DFT results

niobium(III) iodide in C2/c, monoclinic / r2SCAN+rVV10 / bandgap pressure coefficient αP: -53.6 meV/GPa / calculated volume deformation potential of the band gap aV: 0.72 eV / calculated aV (lowest direct gap): 0.72 eV / logarithmic derivative of the magnetic moment with respect to volume: 0.38 / bulk modulus (K): 13.4 GPa
AgZn3F8 in Cm / r²SCAN / bandgap pressure coefficient αP: -21.6 meV/GPa / calculated aV (lowest direct gap): 1.42 eV / logarithmic derivative of the magnetic moment with respect to volume: -0.05 / bulk modulus (K): 43.6 GPa
Mn(CO3)(O2) in P1, triclinic / r2SCAN+U+rVV10 / bandgap pressure coefficient αP: -44.8 meV/GPa / calculated volume deformation potential of the band gap aV: 0.92 eV / logarithmic derivative of the magnetic moment with respect to volume: 0.20 / bulk modulus (K): 20.5 GPa
GeTe2 in I-42d / r2SCAN+rVV10 / bandgap pressure coefficient αP: -433 meV/GPa